DFT results

Compound & Case & Functional & Remark & Ru–C bond length in the adsorbate [Å] & C–O bond length in the adsorbate [Å] \\
\hline
Ru(Me-amd)2(CO) adsorbed on Ru(10-15) & Me-amd: N,N'-dimethylacetamidinate & rev-vdW-DF2 & some starts fell apart, so it may be short-lived & 2.00 & 1.21 \\